{"formula": "an O vacancy with added N near the interface of amorphous HfO2 on amorphous SiO2", "case": "0.3 Å into the amorphous HfO2 from interface 1", "xc": "HSE06", "remark": "one site in one model; a lower structure may be missing; not checked against measurements", "passivation reaction energy (negative if exothermic) exchanging atoms with N2 molecules (Fermi level at mid-gap of amorphous HfO2) [eV]": -0.38, "passivation reaction energy (negative if exothermic) from NH3, releasing 3/2 H2 (Fermi level at mid-gap of amorphous HfO2) [eV]": 0.74}
{"formula": "O-deficient site (V_O) with added N close to the a-HfO2/a-Al2O3 interface", "case": "z = 0.1 Å into amorphous Al2O3, with z = 0 at interface 1", "xc": "HISS", "remark": "one site in one model; the defect moves or rebonds away from this site; a lower structure may be missing; includes a wider rearrangement of the stack; not checked against measurements", "passivation reaction energy (negative if exothermic) exchanging atoms with N2 molecules (Fermi level at mid-gap of amorphous HfO2) [eV]": 2.59, "passivation reaction energy (negative if exothermic) from NH3, releasing 3/2 H2 (Fermi level at mid-gap of amorphous HfO2) [eV]": 3.81}
{"formula": "V_O–N complex near the SiO2/polar Al0.25Ga0.75N interface", "case": "a-SiO2, 1.0 Å from interface 1 on metal-polar Al0.25Ga0.75N(0001)", "xc": "r²SCAN", "remark": "one site in one model; includes a wider rearrangement of the stack; not checked against measurements", "passivation reaction energy (negative if exothermic) exchanging atoms with N2 molecules (Fermi level at mid-gap of Al0.25Ga0.75N) [eV]": -0.04, "passivation reaction energy (negative if exothermic) from NH3, releasing 3/2 H2 (Fermi level at mid-gap of Al0.25Ga0.75N) [eV]": 0.95}
{"formula": "an O vacancy with added N near the interface of amorphous HfO2 on amorphous InGa3Zn2O8", "case": "1.4 Å into the amorphous InGa3Zn2O8 from interface 1", "xc": "r²SCAN", "remark": "one site in one model; includes a wider rearrangement of the stack; a lower state of another sort isn't counted; a lower structure may be missing; the passivant doesn't stay bonded at the defect; its depth differs with its charge; not checked against measurements", "passivation reaction energy (negative if exothermic) exchanging atoms with N2 molecules (Fermi level at mid-gap of amorphous InGa3Zn2O8) [eV]": 0.32, "passivation reaction energy (negative if exothermic) from NH3, releasing 3/2 H2 (Fermi level at mid-gap of amorphous InGa3Zn2O8) [eV]": 1.31}